DFT results

| Compound | Space group | Method | Minimum hydrogen–oxygen bond distance d<sub>min</sub> [Å] | Minimum hydrogen–carbon bond distance d<sub>min</sub> [Å] | Minimum carbon–oxygen bond distance d<sub>min</sub> [Å] | C–C nearest-neighbor distance [Å] | Minimum cadmium–oxygen bond distance d<sub>min</sub> [Å] |
|---|---|---|---|---|---|---|---|
| C<sub>10</sub>H<sub>18</sub>CdO<sub>9</sub> | C2/c, no. 15 | r²SCAN+rVV10 | 0.97 | 1.08 | 1.26 | 1.39 | 2.28 |